[r²SCAN molecular dynamics] adsorbate-free In₀.₅Ga₀.₅As(110), recoil ejection of Ga from the surface, kick 25° from the outward normal at a random open azimuth to the Ga atom, which has 3 Ga-As bonds to the surface and lies 0.84 Å below the highest atom, 1.46 nm² cell at 0 K, one trajectory after a recoil of 7.027 eV: Ga rise (t = 13.35 fs) = 0.52 angstrom, Ga rise (t = 26.7 fs) = 1.01 angstrom, Ga rise (t = 44.28 fs) = 1.57 angstrom, Ga rise (t = 60.37 fs) = 2.05 angstrom, Ga rise (t = 77.48 fs) = 2.52 angstrom, Ga rise (t = 99.28 fs) = 3.07 angstrom